Calculated properties

We ran DFT-LDA on WGe (space group Pmma) and found that its density of states within about 0.2 eV of the Fermi energy is 0.924 states/eV per atom.